Calculated properties

| crystal | symmetry | system | functional | remark | result |
|---|---|---|---|---|---|
| rutile SnO2 | P42/mnm | Ni on Sn's site, charge +1, spin 1/2, about C2v symmetry, nucleus: Sn with 6 O at 2.05 to 2.09 Å, 3.63 Å from the atom with the most spin, mean of 2 alike | HSE06 | - | N↑ − N↓ in the atom's Voronoi cell -0.001 electrons; integrated s spin density inside the atomic PAW sphere -0.001 electrons |
| hydroxylated monoclinic ZrO2(-111), with 4.5 bridging OH per nm² | - | F atom (bonded to C; accepting an H bond from O; one of 3 alike) of intact adsorbed hexafluorobutadiene, coverage 0.75 per nm² | r²SCAN on r²SCAN+rVV10 geometries | less sure, as electrons probably drifted into a level that the hole pulls down | Bader charge of F with the core hole (hole charge included) 0.02 e; adsorbate Bader electron gain in the core-hole state (overstates charge transfer) 0.15 |
| Al(N(CH3)2)Cl adsorbed on Al/Cu-terminated η2-CuAl(001) (axes b < c < a) | - | - | rev-vdW-DF2 | this method missed its lab check | E_f [Al(s)/CH4(g)/NH3(g)/HCl(g)/H2(g) references] -1.38 eV |
| AlCl3* on Al–Ni-terminated NiAl(110) with 3.7 preadsorbed Cp groups per nm² | - | slab cell with a surface area of 1.64 nm² | r²SCAN+rVV10//rev-vdW-DF2 | the same calculation in rev-vdW-DF2 missed its lab check on clean surfaces; an adsorbed state may be short-lived; the clean surface's cell may differ in width; it binds differently on the clean surface | ΔΔE_ads vs. clean surface (positive = weaker binding) 0.54 eV |
| amorphous indium gallium zinc oxide with an atomic ratio of In:Ga:Zn = 2:3:1 | - | O atom (neighbours Ga at 1.85 Å (which has 5 O), In at 2.09 Å (4 O), In at 2.12 Å (6 O); 3.87 Å from the defect) at interstitial H (charge -1; as H on metal; nearest metals Ga at 1.6 Å, In at 2.0 Å, Zn at 3.0 Å, Ga at 3.1 Å and In at 3.5 Å) | r²SCAN | such values missed their lab check; a learned potential made the glass; usually not the lowest form at this charge; includes a lasting rearrangement of the glass | ¹⁷O quadrupole coupling constant (C_Q) 4.77 MHz; η_Q 0.44 |
| NH2/NH-terminated β-Si3N4(0001) (6.0 NH2/nm², 6.0 NH/nm²) | - | etch step (*N)SiF3 + FNO(g) → *N(NO) + SiF4(g) (FNO breaking the last Si-N back bond; once the site has reacted with 2 HF), A_cell = 1.50 nm² | HSE06-D3(BJ)//r²SCAN+rVV10 | r2SCAN+rVV10 missed its lab check on barriers; a lower path may exist | barrier height ΔE‡ above the adsorbed pre-reaction complex 0.60 eV; E_TS (relative to separated reactants) 0.22 eV; energy barrier for the reverse reaction, starting from an intermediate 1.87 eV |
| aqueous reaction H2O + Ge(OH)(OGeOH) → Ge(OH)2 + Ge(OH)2 | - | 1 M undissociated species in pure water, implicit solvent only | DLPNO-CCSD(T)/CBS//B3LYP-D4 plus ωB97M-V/SMD solvation | checked against only a few measurements | change in Gibbs energy on reaction at 25 °C -3.5 kJ/mol |
| amorphous indium gallium zinc oxide with an atomic ratio of In:Ga:Zn = 1:2:1 | - | O atom (bonded to 2 In and 1 Zn; 3.58 Å from the defect) at an O vacancy (charge +2; the missing O was bonded to 1 In, 1 Ga and 1 Zn; nearest metals Ga at 1.9 Å, Zn at 2.1 Å, In at 3.0 Å, In at 3.1 Å and In at 3.4 Å) | r²SCAN | not checked against measurements; a learned potential made the glass; the structure isn't a minimum in HSE06; includes a lasting rearrangement of the glass; without the cell's charged background, about 0.2 eV higher per unit of positive charge; with the core hole its sign may differ | initial-state chemical shift of the O 1s binding energy from its mean in the defect-free film -0.06 eV; change in the atom's initial-state O 1s binding energy on introducing the defect 0.31 eV |